Task: estimate the r²SCAN result for MgZnO2 (Pmc21) with Ga on 3.12% of the Zn sites (6.6×10²⁰ cm⁻³) (ordered alloy, periodic array of neutral dopants, at the undoped r2SCAN lattice, no spin-orbit coupling) (remark: the same calculation in HSE06 missed its lab check).
Answer: theoretical change in the band gap on doping (between the host-like band edges) -0.045 eV

Task: estimate the LAK on r2SCAN geometries result for GaN (P63mc) with Sn on 6.25% of the N sites (2.7×10²¹ cm⁻³) (periodic array of neutral dopants, at the undoped r2SCAN lattice, no spin-orbit coupling) (remark: not checked against measurements).
Answer: theoretical change in the band gap on doping (between the host-like band edges) 0.032 eV

Q: What does LAK on r2SCAN geometries give for the F-43m InP host with mercury incorporated at 3.12% of the indium lattice positions (6.1×10²⁰ cm⁻³) (periodic array of neutral dopants, at the undoped r2SCAN+rVV10 lattice, no spin-orbit coupling) (remark: the same calculation in HSE06 missed its lab check)?
A: The theoretical change in the band gap on doping (between the host-like band edges) is -0.099 eV.

Task: estimate the TASK on r2SCAN geometries result for AlN (P63mc) with Se on 1.39% of the N sites (6.7×10²⁰ cm⁻³) (periodic array of neutral dopants, at the undoped r2SCAN lattice, site symmetry m, no spin-orbit coupling) (remark: not checked against measurements; other states lie between the host-like edges).
Answer: theoretical change in the band gap on doping (between the host-like band edges) -0.017 eV